{"formula": "Y3ScIn2", "sg": "Cmmm", "xc": "DFT (r2SCAN)", "electrons per atom (filled shells, In 5p)": 2.5, "band centre from the Fermi level (filled shells, In 5p) [eV]": -1.63}
{"formula": "Al2Ni3Ta", "sg": "P4/mmm", "xc": "DFT (r2SCAN)", "bulk modulus [GPa]": 194}
{"formula": "Fe2CdTlI8", "sg": "P1", "case": "57Fe Mössbauer spectroscopy", "xc": "r2SCAN+rVV10", "mean isomer shift against α-iron [mm/s]": 0.53}
{"formula": "Au3Pt", "sg": "C2/m", "xc": "DFT (r2SCAN)", "nearest neighbours (Pt–Au) [Å]": 2.84, "nearest neighbours (Au–Au) [Å]": 2.85}